Simulation summary

[DFT-HSE06] MnTi3C2As2 [P3m1, #156], B replacing C (next to 3 Mn and 3 Ti), substituted fraction x = 1/8 (remark: doubtful: it includes the strain energy of another functional's geometry): substitutional energy = 0.18 eV
[BEEF-vdW] SrGeOSe2(100) surface [P212121, #19], 9.3 Å thick: ionization energy = 5.66 eV
[MS-PBEl] GeSi5C2 [P3m1]: average DOS within approximately ±0.4 eV of the Fermi level = 0.170 states/eV per atom
[DFT-PBEsol] Ti2Nb2CN3 [P4/mmm], neutral N-on-C antisite, 32-atom cell, from the pure elements: formation enthalpy = -1.50 eV